Computed values

- theta-aluminum(III) oxide (space group C2/m, No. 12), vacancy-silicon pair (V_{O}–Si_{Al}), charge 0, spin 1/2, on the Al site with 4 O at a mean 1.77 Å and the O site with 3 Al at a mean 1.79 Å, about C1 symmetry, nucleus: Al with 5 O at 1.87 to 2.04 Å, with the most spin: HSE (remark: the isotropic part lacks core polarization) a_iso(²⁷Al) 540 MHz, ²⁷Al anisotropic hyperfine constant b (A∥ = a + 2b) 22.9 MHz
- wurtzite aluminium nitride (space group P6₃mc, No. 186), scandium-sulfur pair (Sc_{Al}–S_{N}), charge 0, spin 1/2, about Cs symmetry, nucleus: Al with 3 N at 1.85 to 1.87 Å and 1 S at 2.19 Å, 3.71 Å from the atom with the most spin, mean of 2 alike: DD-PBE0 on HSE06 geometries (remark: rough, as it's sensitive to the k-mesh; the isotropic part lacks core polarization) a_iso(²⁷Al) 9.10 MHz, ²⁷Al anisotropic hyperfine constant b (A∥ = a + 2b) 1.12 MHz